Computed values

| Compound | Case | Theory | Remark | Result |
|---|---|---|---|---|
| F-covered Si(110) with one adatom bound to each topmost Si | etch step (*Si)(*SiF)2SiF + H2O(g) → (*Si)(*SiF)2Si(OH) + HF(g) (H2O replacing F), cell area 1.25 nm² | HSE06-D3(BJ)//r2SCAN+rVV10 | its k-points omit Γ, so the gap may be too wide | theoretical band gap of the thin slab before the reaction step, including surface states 2.43 eV; highest occupied orbital energy of the initial slab on the absolute vacuum scale -7.38 eV; slab conduction band minimum (CBM) including surface states, relative to vacuum, before reaction -4.95 eV; theoretical energy gap E<sub>g</sub> of the thin slab with its surface states at the transition state 2.43 eV; theoretical thin-slab band gap including surface states after the reaction step and removal of any gaseous product 2.43 eV; highest occupied energy level of the slab relative to vacuum after the reaction step and removal of any gaseous product -7.24 eV |
| (101) face of α-cristobalite (SiO<sub>2</sub>) bearing 4.9 single silanols (≡Si–OH) per square nanometre | reaction O-GaEt2* + H2O2 → O-GaEt(OEt)* + H2O (oxidant's insertion; following O-H* + GaEt3 → O-GaEt2* + C2H6; the grafted Ga is bonded to one O and one OH of the surface), cell area 1.63 nm² | HSE06-D3(BJ)//r2SCAN+rVV10 | - | theoretical thin-slab band gap including surface states before the reaction 5.45 eV; top of the slab's occupied states referenced to vacuum before the step -6.72 eV; lowest unoccupied orbital energy of the unreacted slab on the vacuum scale -1.28 eV; theoretical thin-slab band gap including surface states after the reaction and removal of any gaseous product 6.18 eV; highest occupied level of the slab relative to the vacuum level after the reaction and removal of any gaseous product -7.38 eV; energy of the slab's lowest unoccupied state relative to the vacuum level after reaction and removal of any gas-phase product -1.20 eV |
| bare hexagonal La<sub>2</sub>O<sub>3</sub>(0001) | etch step HF(g) → F (on 1 La) + H (on 1 O) (HF splitting its H-F bond, starting over La and O), cell area 1.20 nm² | r2SCAN+rVV10 | - | theoretical band gap of the thin slab before the reaction step, including surface states 4.46 eV; theoretical gap between the highest occupied and lowest unoccupied levels of the thin slab with adsorbed products, including surface states 4.41 eV |
| otherwise H-covered Al0.5Ga0.5N(0001) | reaction CH3* + H* → CH4(g) (recombinative desorption) at two neighbouring top atoms (Ga-CH3 and Ga-H), H on three top atoms in four, 1.02 nm² cell | HSE06-D3(BJ)//r2SCAN+rVV10 | its k-points omit Γ, so the gap may be too wide; one random arrangement of the alloy | theoretical thin-slab band gap including surface states before the reaction 4.48 eV; top of the slab's occupied states referenced to vacuum before the step -8.05 eV; lowest unoccupied orbital energy of the unreacted slab on the vacuum scale -3.57 eV; theoretical band gap E<sub>g</sub> of the thin slab with surface states at the transition-state geometry 2.15 eV; theoretical thin-slab band gap including surface states after the reaction and removal of any gaseous product 1.98 eV; highest occupied level of the slab relative to the vacuum level after the reaction and removal of any gaseous product -5.88 eV |
| clean GaP(110) | reaction NH3(g) → NH2* + H* (dissociative adsorption; NH2 goes to the Ga atom and H to the P atom) at two bonded surface atoms (bare Ga and bare P), 1.25 nm² cell | HSE06-D3(BJ)//r2SCAN+rVV10 | its k-points omit Γ, so the gap may be too wide | theoretical thin-slab band gap including surface states before the reaction 2.34 eV; top of the slab's occupied states referenced to vacuum before the step -6.03 eV; lowest unoccupied orbital energy of the unreacted slab on the vacuum scale -3.69 eV; theoretical band gap E<sub>g</sub> of the thin slab with surface states at the transition-state geometry 2.39 eV; theoretical gap between the highest occupied and lowest unoccupied levels of the thin slab bearing the adsorbed products (surface states included) 2.39 eV |
| H-covered Ge(110) with one adatom bound to each topmost Ge | etch step (*Ge)(*GeH)Ge(OH)2 + H2O(g) → (*Ge)Ge(OH)3 + *GeH2 (H2O breaking the Ge-Ge chain bond; once the site has reacted with 1 H2O), cell area 1.36 nm² | r2SCAN+rVV10 | its k-points omit Γ, so the gap may be too wide | theoretical band gap of the thin slab before the reaction step, including surface states 2.02 eV; theoretical energy gap E<sub>g</sub> of the thin slab with its surface states at the transition state 1.58 eV; theoretical gap between the highest occupied and lowest unoccupied levels of the thin slab with adsorbed products, including surface states 1.71 eV |
| hydroxylated monoclinic ZrO<sub>2</sub>(-111) carrying 2.3 on-top (terminal) OH, 2.3 bridging OH and 2.3 H<sub>2</sub>O per square nanometre | etch step *Zr + *OH + HCl(g) + H2O(g) → *Zr-Cl + H2O(g) + H2O(g) (HCl turning OH into H2O, with H2O as the proton's relay), cell area 1.33 nm² | HSE06-D3(BJ)//r2SCAN+rVV10 | - | theoretical band gap of the thin slab before the reaction step, including surface states 5.58 eV; highest occupied orbital energy of the initial slab on the absolute vacuum scale -7.37 eV; slab conduction band minimum (CBM) including surface states, relative to vacuum, before reaction -1.79 eV; theoretical thin-slab band gap including surface states after the reaction step and removal of any gaseous product 5.49 eV; highest occupied energy level of the slab relative to vacuum after the reaction step and removal of any gaseous product -7.53 eV; slab LUMO energy vs. vacuum after reaction, with any gas-phase product removed -2.03 eV |
| bare (10-10) face of AlN | reaction NH2N(CH3)2(g) → NH2* + N(CH3)2* (dissociative adsorption; NH2 goes to the N atom and N(CH3)2 to the Al atom) at two top atoms that face each other across a trough (bare Al and bare N), cell area 1.23 nm² | HSE06-D3(BJ)//r2SCAN+rVV10 | its k-points omit Γ, so the gap may be too wide | theoretical thin-slab band gap including surface states before the reaction 4.17 eV; top of the slab's occupied states referenced to vacuum before the step -6.33 eV; lowest unoccupied orbital energy of the unreacted slab on the vacuum scale -2.16 eV; theoretical band gap E<sub>g</sub> of the thin slab with surface states at the transition-state geometry 3.03 eV; theoretical gap between the highest occupied and lowest unoccupied levels of the thin slab bearing the adsorbed products (surface states included) 3.07 eV |
| amorphous Si2N2O with 1.7 NH2, 3.4 OH and 3.4 NH per nm² | etch step (*O)Si(OH)3 + H2O(g) → *OH + Si(OH)4(g) (H2O breaking the last Si-O back bond; once the site has reacted with 2 H2O), at the Si that starts bonded to O at 1.62, O at 1.63, O at 1.63 and O at 1.68 Å, whose 1.68 Å bond breaks, 1.18 nm² cell | HSE06-D3(BJ)//r2SCAN+rVV10 | one patch of a glass that a learned potential made; one site of one small amorphous model; the surface is metastable, as it has a lower form | theoretical band gap of the thin slab before the reaction step, including surface states 5.09 eV; highest occupied orbital energy of the initial slab on the absolute vacuum scale -6.14 eV; slab conduction band minimum (CBM) including surface states, relative to vacuum, before reaction -1.05 eV; theoretical energy gap E<sub>g</sub> of the thin slab with its surface states at the transition state 4.96 eV |
| fluorinated cubic bixbyite Y<sub>2</sub>O<sub>3</sub>(111) (bridging F: 3.1 nm⁻²) | etch step *YF + HF(g) → *YF-F + H (on 1 O), where F is shared with Y and Y (HF splitting its H-F bond), at a site with one Y that starts bonded to O at 2.21, O at 2.27, O at 2.30, O at 2.32, O at 2.34 and F at 2.40 Å, 1.94 nm² cell | HSE06-D3(BJ)//r2SCAN+rVV10 | - | theoretical band gap of the thin slab before the reaction step, including surface states 5.15 eV; highest occupied orbital energy of the initial slab on the absolute vacuum scale -6.79 eV; slab conduction band minimum (CBM) including surface states, relative to vacuum, before reaction -1.63 eV; theoretical gap between the highest occupied and lowest unoccupied levels of the thin slab with adsorbed products, including surface states 5.18 eV |
| aminated monoclinic HfO2(001), with 3.8 bridging NH2 and 3.8 bridging OH per nm² | reaction N-H* + SiH3(NiPr2) → N-SiH3* + HNiPr2 (first ligand exchange), cell area 1.06 nm² | HSE06-D3(BJ)//r2SCAN+rVV10 | - | theoretical thin-slab band gap including surface states before the reaction 5.33 eV; top of the slab's occupied states referenced to vacuum before the step -6.71 eV; lowest unoccupied orbital energy of the unreacted slab on the vacuum scale -1.38 eV; theoretical band gap E<sub>g</sub> of the thin slab with surface states at the transition-state geometry 4.34 eV; theoretical thin-slab band gap including surface states after the reaction and removal of any gaseous product 4.59 eV; highest occupied level of the slab relative to the vacuum level after the reaction and removal of any gaseous product -6.53 eV |
| β-Si<sub>3</sub>N<sub>4</sub>(0001) terminated with 6.0 NH<sub>2</sub> and 6.0 NH groups per nm² | reaction N-Zr(NMe2)3* + NH3 + NH3 → N-Zr(NH2)(NMe2)2* + HNMe2 + NH3 (co-reactant's ligand exchange; following N-H* + Zr(NMe2)4 → N-Zr(NMe2)3* + HNMe2; the grafted Zr is bonded to one NH and one NH2 of the surface), cell area 1.50 nm² | HSE06-D3(BJ)//r2SCAN+rVV10 | - | theoretical thin-slab band gap including surface states before the reaction 3.81 eV; top of the slab's occupied states referenced to vacuum before the step -4.87 eV; lowest unoccupied orbital energy of the unreacted slab on the vacuum scale -1.07 eV; theoretical band gap E<sub>g</sub> of the thin slab with surface states at the transition-state geometry 3.98 eV; theoretical thin-slab band gap including surface states after the reaction and removal of any gaseous product 4.06 eV; highest occupied level of the slab relative to the vacuum level after the reaction and removal of any gaseous product -4.91 eV |
| bare (11-20) face of GaN | reaction PH3(g) → PH2* + H* (dissociative adsorption; PH2 goes to the Ga atom and H to the N atom) at two bonded surface atoms (bare Ga and bare N), cell area 1.14 nm² | HSE06-D3(BJ)//r2SCAN+rVV10 | its k-points omit Γ, so the gap may be too wide | theoretical thin-slab band gap including surface states before the reaction 3.96 eV; top of the slab's occupied states referenced to vacuum before the step -6.66 eV; lowest unoccupied orbital energy of the unreacted slab on the vacuum scale -2.70 eV; theoretical band gap E<sub>g</sub> of the thin slab with surface states at the transition-state geometry 3.77 eV; theoretical gap between the highest occupied and lowest unoccupied levels of the thin slab bearing the adsorbed products (surface states included) 3.27 eV |
| clean (110) facet of In<sub>0.5</sub>Ga<sub>0.5</sub>As | etch step (*As)(*Br)GaBr2 → the surface without it + GaBr3(g) (GaBr3 leaving; once the site has reacted with 3 Br2), cell area 1.46 nm² | HSE06-D3(BJ)//r2SCAN+rVV10 | its k-points omit Γ, so the gap may be too wide; the alloy is an ordered stand-in | theoretical band gap of the thin slab before the reaction step, including surface states 1.96 eV; highest occupied orbital energy of the initial slab on the absolute vacuum scale -6.17 eV; slab conduction band minimum (CBM) including surface states, relative to vacuum, before reaction -4.21 eV; theoretical thin-slab band gap including surface states after the reaction step and removal of any gaseous product 1.92 eV; highest occupied energy level of the slab relative to vacuum after the reaction step and removal of any gaseous product -5.71 eV; slab LUMO energy vs. vacuum after reaction, with any gas-phase product removed -3.79 eV |
| pristine (110) facet of rutile-phase GeO<sub>2</sub> | etch step *OH + *OH → *O + H2O(g) (H2O forming from OH and a neighbouring OH; once the site has reacted with 2 HCl), cell area 1.07 nm² | r2SCAN+rVV10 | sensitive to the slab's thickness | theoretical energy gap E<sub>g</sub> of the thin slab with its surface states at the transition state 2.15 eV; theoretical thin-slab band gap including surface states after the reaction step and removal of any gaseous product 2.12 eV |
| bare p(2×2)-reconstructed Si<sub>0.5</sub>Ge<sub>0.5</sub>(100) with buckled dimers | etch step (*Ge)(*GeCl)(*Si)SiCl → the surface without it + SiCl2(g) (SiCl2 leaving, with its neighbour's Cl; once the site has reacted with 1 Cl2), cell area 1.22 nm² | r2SCAN+rVV10 | for the first to leave a perfect terrace; its k-points omit Γ, so the gap may be too wide; one random arrangement of the alloy | theoretical thin-slab band gap including surface states after the reaction step and removal of any gaseous product 0.49 eV |
| hydroxylated α-Al<sub>2</sub>O<sub>3</sub> (0001) with a bridging OH density of 15.3 nm⁻² | reaction O-ZnEt* + H2O → O-Zn(OH)* + C2H6 (co-reactant's ligand exchange; following O-H* + ZnEt2 → O-ZnEt* + C2H6; the grafted Zn is bonded to one O and two OH of the surface), cell area 1.37 nm² | r2SCAN+rVV10 | the reference surface relaxed to a lower form | theoretical thin-slab band gap including surface states before the reaction 4.82 eV; theoretical band gap E<sub>g</sub> of the thin slab with surface states at the transition-state geometry 4.48 eV; theoretical thin-slab band gap including surface states after the reaction and removal of any gaseous product 4.93 eV |
| a-InGaZnO<sub>4</sub> surface with an areal OH density of 6.9 × 10¹⁴ cm⁻² | reaction O-H* + HfCp(NMe2)3 → O-Hf(C5H5)(NMe2)2* + HNMe2 (first ligand exchange), cell area 1.16 nm² | HSE06-D3(BJ)//r2SCAN+rVV10 | one patch of a glass that a learned potential made | theoretical thin-slab band gap including surface states before the reaction 3.00 eV; top of the slab's occupied states referenced to vacuum before the step -6.69 eV; lowest unoccupied orbital energy of the unreacted slab on the vacuum scale -3.68 eV; theoretical band gap E<sub>g</sub> of the thin slab with surface states at the transition-state geometry 1.56 eV; theoretical thin-slab band gap including surface states after the reaction and removal of any gaseous product 2.20 eV; highest occupied level of the slab relative to the vacuum level after the reaction and removal of any gaseous product -5.56 eV |
| −3.0% biaxially strained Si(001)-2×1 with H termination | neutral S atom on Si's site, cell area 2.22 nm² | HSE06-D3(BJ)//r2SCAN+rVV10 | a carrier lies partly on the slab's underside; includes a rearrangement of the surface; its k-points omit Γ, so the gap may be too wide; the dopant has lost some of that site's bonds | theoretical gap of the thin slab with its surface states (with S in the third atomic layer (between the dimer rows)) 1.50 eV; highest occupied level of the slab (with S in the third atomic layer (between the dimer rows), relative to vacuum) -5.05 eV; lowest unoccupied level of the slab (with S in the third atomic layer (between the dimer rows), relative to vacuum) -3.55 eV; theoretical gap of the thin slab with its surface states (with S in the fourth atomic layer (between the dimer rows)) 1.46 eV; highest occupied level of the slab (with S in the fourth atomic layer (between the dimer rows), relative to vacuum) -5.00 eV; lowest unoccupied level of the slab (with S in the fourth atomic layer (between the dimer rows), relative to vacuum) -3.53 eV |
| clean (110) facet of GaAs | etch step *GaCl2 + Cl2(g) → *GaCl2-Cl + Cl (on 1 As), where Cl is shared with Ga (Cl2 splitting its Cl-Cl bond; once the site has reacted with 2 Cl2), cell area 1.35 nm² | HSE06-D3(BJ)//r2SCAN+rVV10 | its k-points omit Γ, so the gap may be too wide | theoretical band gap of the thin slab before the reaction step, including surface states 2.07 eV; highest occupied orbital energy of the initial slab on the absolute vacuum scale -6.38 eV; slab conduction band minimum (CBM) including surface states, relative to vacuum, before reaction -4.31 eV; theoretical gap between the highest occupied and lowest unoccupied levels of the thin slab with adsorbed products, including surface states 2.13 eV |
| diamond(111) surface with a full monolayer of H, one per top C atom | etch step (*C)3CH + CF3(g) → (*C)3C• + CHF3(g) (CF3• taking H), cell area 0.88 nm² | HSE06-D3(BJ)//r2SCAN+rVV10 | its k-points omit Γ, so the gap may be too wide | theoretical band gap of the thin slab before the reaction step, including surface states 3.75 eV; highest occupied orbital energy of the initial slab on the absolute vacuum scale -4.41 eV; slab conduction band minimum (CBM) including surface states, relative to vacuum, before reaction -0.66 eV; theoretical energy gap E<sub>g</sub> of the thin slab with its surface states at the transition state 1.97 eV; theoretical thin-slab band gap including surface states after the reaction step and removal of any gaseous product 3.02 eV; highest occupied energy level of the slab relative to vacuum after the reaction step and removal of any gaseous product -4.52 eV |